Calculated properties

amorphous InGaZnO4 of low density (5.53 g/cm³), O atom (bonded to 1 Ga and 2 Zn at 1.83 to 1.90 Å), defect-free, quenched sample 4 by r2SCAN with semicore states (remark: such values missed their lab check; a learned potential made the glass) => NQCC C_Q for ¹⁷O 5.37 MHz